Simulation summary

PBEsol predicts that indium(I) selenide (space group No. 194) (pressure: 4 GPa) has a volume of 24.0 Å3/atom. HISS predicts that PdTi7Ge4 (space group No. 164) has a calculated band gap of 0.00 eV. HSE06 predicts that BaCa6 (space group No. 148) has a calculated band gap of 0.00 eV. r2SCAN gives Fe3Pt4Si (space group No. 139) a transverse elastic wave velocity in the polycrystal of 2.167 km s⁻¹ and a Debye temperature from elastic wave velocities of 302.3 K. v2-sregTM predicts that Sc2MnCuSn4 (space group No. 38) has a D(E) averaged from about 0.2 eV below to about 0.2 eV above E_F of 0.484 states/eV per atom, a spin polarisation in the vicinity of the Fermi level of 10.60 % and a highest spin magnetic moment among all atomic sites of 2.659 μB. PET-OMat-S (machine-learned potential) gives In7N2P5 (space group No. 119) a bulk modulus of 70 GPa. SOGGA predicts that ScB2YN4 (space group No. 25) has a softest optical mode frequency at q = 0 (negative if unstable) of -176.8 cm⁻¹. r2SCAN predicts that an isolated sheet of W3NbS7Se (remark: doubtful) has a work function Φ of 5.77 eV. r2SCAN predicts that V5In4 (space group No. 139) has a calculated band gap of 0.00 eV. r²SCAN+rVV10 predicts that Zr5SSe9 (space group No. 156) has a volume of 25.3 Å3/atom. rVV10 gives C18H14O2Te2 (space group No. 2) (remark: without LO-TO splitting) a maximum zone-center phonon frequency (no LO-TO splitting) of 3086 cm⁻¹. PBEsol predicts that K2Zn3Cd5P2As4 (space group Fmm2) has a volume of 23.2 Å3/atom.